Computed values

chalcopyrite silver indium disulfide(101); r²SCAN+rVV10; γ_surf 0.55 J m⁻²
NaAlTe2 [I-42d], (110) surface; r²SCAN+rVV10; γ_surf 0.42 J m⁻²